First-principles data

[DFT-HSE06] rhombohedral ZnLi4N2 in #166: calculated band gap = 2.07 eV
[DFT-HSE06] triclinic NbCaLi3O5 in #1: calculated E_g (direct) = 5.24 eV, calculated density = 3.50 g/cm3
[r2SCAN+rVV10] Rb2ZrBr2Cl4 in I4/m (remark: without LO-TO splitting): highest-frequency Γ mode without LO–TO splitting = 312 cm-1
[a calculation of effective masses (r2SCAN on HSE06's structure, without spin-orbit coupling)] ilmenite-type cadmium metastannate: average effective mass of holes = 3.89 mₑ, electron effective mass for density of states calculations = 0.21 mₑ, minimum directional electron effective mass = 0.21 mₑ, maximum directional electron effective mass = 0.22 mₑ, CB to CB+1 separation ΔE at the CBM k-point = 4.55 eV, density of states effective mass of holes m_dh = 15.54 mₑ
[HSE06+D3] rhombohedral In2Bi2TeSe5 in #160: calculated E_g (direct) = 0.90 eV, calculated density = 7.38 g/cm3, E_compound − E_competing phases = 6 meV atom⁻¹
[DFT-r2SCAN] CaNiH3 in Pm-3m: phonon-limited resistivity at room temperature along the most conductive direction (r2SCAN) = 2.64 μΩ cm, ratio of the largest to the smallest principal resistivity calculated with r2SCAN = 1, phonon-limited resistivity at 77 K from the Ziman formula (r2SCAN) = 0.13 μΩ cm, temperature coefficient of resistivity (TCR) due to electron-phonon scattering at room temperature = 0.80 % per K, Drude momentum relaxation time at room temperature calculated with r²SCAN = 67.9 fs, intraband plasma energy at the r2SCAN level = 5.23 eV
[r2SCAN with spin-orbit coupling] trigonal InPb2Se2I in #156: r²SCAN single-axis weight of the spin polarisation at the bottom of the conduction band = 68 %, spin splitting at the bottom of the conduction band with the r2SCAN meta-GGA = 58 meV, fraction of the valence-band-edge spin texture along a single axis (r2SCAN) = 50 %, r2SCAN spin splitting at the valence band maximum = 54 meV, Rashba coupling strength α_R at the bottom of the conduction band in r2SCAN = 1.30 eV Å
[phonons alone in PBEsol, at 300 K, with spin-orbit coupling] tetragonal PbYb in #123: ρ_ph(300 K) with SOC = 18.00 μΩ cm
[r2SCAN with independent particles and r2SCAN's gap] tetragonal SrAg2O2 in #141: ε_∞ (IPA) = 5.73, polarization-dependent absorption edge shift = 0.47 eV
[DFT-r2SCAN] In2TiF6 in P63mc: volume per atom = 17.3 Å³/atom
[DFT-r2SCAN] tetragonal zinc fluoride: electronic part of the relative permittivity at the r²SCAN level = 2.42
[r2SCAN+rVV10] rhombohedral BeLi3TeCl3 in #160: ΔE_f = -1.56 eV atom⁻¹
[r2SCAN+rVV10] orthorhombic LaSeCl in #62: ΔE_f = -2.61 eV atom⁻¹
[DFT-r2SCAN] orthorhombic Cu2Sr2Li9N5 in #65: calculated density = 3.06 g/cm3, E_compound − E_competing phases = 14 meV atom⁻¹, E_coh = 3.23 eV atom⁻¹
[RPBE] cubic TaK2SbO6 in #225, compare: mixture: volume calculated with the RPBE functional = 13.31 Å³/atom, RPBE formation energy = -1.888 eV atom⁻¹
[a symmetry test for piezoelectricity] Na5Li3Nb8O24 in R-3: magnitude of the longitudinal piezoelectric coefficient d_33 along c = 0.0 pC/N, maximum electromechanical coupling coefficient k_t² = 0.0 %, maximum longitudinal piezoelectric strain coefficient = 0.0 pC/N, piezoelectric coefficient e_33 along the direction of its maximum = 0.00 C/m2, maximum effective transverse piezoelectric coefficient e31,f = 0.00 C/m2, maximum longitudinal piezoelectric voltage coefficient = 0 mV m/N